## Al$_2$Ga$_3$InSb$_6$ (#156)
PBEsol results
volume: 29.7 Å³ per atom

## Ga2Al3PSb4 (R3m), +4.5% shear strain between [0001] and [11-20]
r2SCAN results
calculated smallest direct gap: 0.370 eV